At the r2SCAN+rVV10 level, CaRhNiGa2 (No. 119) shows a DOS near E_F (about ±0.2 eV) of 0.405 states/eV per atom.

At the PET-OMAD-S (machine-learned potential) level, Y2C electride (No. 166) (+1.6% biaxial strain parallel to (0001), zero out-of-plane strain) shows a strain energy of 5.738 meV/atom and an average in-plane stress (σ_xx + σ_yy)/2 (tensile > 0) of 2.516 GPa.

According to DFT-HSE06, Ca2Co2Ge2C (No. 12) has a formation energy from the elements of -0.2 eV per atom.

According to PET-OMat-S (machine-learned potential), Fe2CoPd3 (No. 10) has a min. optical phonon freq. at Γ (imag. as negative) of 72.33 cm⁻¹.

At the PET-OMAD-S (machine-learned potential) level, Cu2SiTe3 (Cmc21) shows a Hill shear modulus of 24.25 GPa, an aggregate Young's modulus Y (VRH) of 63.98 GPa, a Poisson's ratio (Voigt–Reuss–Hill average) of 0.319, a polycrystalline P-wave velocity of 3.960 km s⁻¹, a transverse acoustic velocity v_T in polycrystalline form of 2.041 km s⁻¹ and an elastic-constant Debye temperature T_D of 230.9 K.

According to rev-vdW-DF2, TlSiS3 (No. 162) has a volume per atom of 23 A^3/atom.

At the DFT (LDA) level, InGa2AlAs4 (No. 38) (-1% [100] uniaxial strain) (remark: doubtful: the gap is so narrow that the bands may be crossed or inverted) shows a theoretical bandgap energy of 0.1 eV.

According to TM, Y3Ga2InN6 (No. 12) has a volume per atom of 13 A^3/atom.

According to DFT-PBEsol, RuW2N3 (R32) (remark: without LO-TO splitting) has a highest-frequency Γ mode without LO–TO splitting of 602 cm⁻¹.

At the PBEsol+D3(BJ) level, BiInSb2S6 (No. 8) shows a volume per atom of 22 A^3/atom.

According to DFT (LDA), Hf2TaInC (No. 123) has a volume per atom of 17 A^3/atom.

According to rVV10, MgPb2I6 (No. 12) (remark: without LO-TO splitting) has a highest-frequency Γ mode without LO–TO splitting of 188 cm⁻¹.

According to DFT-PBEsol, In4GaP2Sb3 (R3m) (+1.6% biaxial strain in the (0001) plane) has a min. optical phonon freq. at Γ (imag. as negative) of 26.76 cm⁻¹.

According to DFT-HSE06, BaHgZn2Ga (Imm2) (at 2 GPa) has a volume per atom of 23 A^3/atom.

At the DFT-HSE06 level, Zn (No. 12) shows a DOS near E_F (about ±0.2 eV) of 0.155 states/eV per atom, an average v_F of 15.08 10⁵ m/s and an energy relative to hcp of 15.01 meV/atom.

At the PET-MAD-S 1.6 (machine-learned potential) level, beta-HfMo2O8 (C2/c) (+1% biaxial strain in the (001) plane) shows a min. optical phonon freq. at Γ (imag. as negative) of 64.33 cm⁻¹.